crystal & case & method & longest Ta-O bond length in the adsorbate [Å] & longest C-O bond length in the adsorbate [Å] \\
\hline
Ta(CH3O)5 adsorbed on Al-terminated Al3Ta(110) precovered with 7.5 CH3 per nm² & 1.86 nm² cell & rev-vdW-DF2 & 1.95 & 1.42 \\